Simulation summary

gas-phase reaction Ti(SiH3)4 → Ti(SiH3)3 + SiH3 by a collision-limit estimate on PBE0-D3(BJ) (remark: not checked against measurements; a species has a lower, rearranged form) -> log10 of an upper bound on the high-pressure rate constant in s⁻¹ (200 °C) 0.8, log10 of an upper bound on the high-pressure rate constant in s⁻¹ (300 °C) 3.9, log10 of an upper bound on the high-pressure rate constant in s⁻¹ (400 °C) 6.1